Formula; System; Method; Remark; q_B(reacting N, TS) from Bader charge analysis [e]; q_B(reacting Mo, TS) from Bader charge analysis [e]; q_B(reacting C, TS) from Bader charge analysis [e]
a-Si3N4 with 4.3 NH2/nm² and 4.3 NH/nm²; "reaction Mo(CO)6 → Mo(CO)5* + CO at a full inhibitor layer of acetic acid (bound by AcOH + NH2* → C2H3O2* + NH3; 4.3 per nm²), less one molecule per cell,, supercell area of 1.16 nm²"; r2SCAN+rVV10; "one patch of a glass that a learned potential made; the slab has a lower form"; -1.93; 1.43; 1.11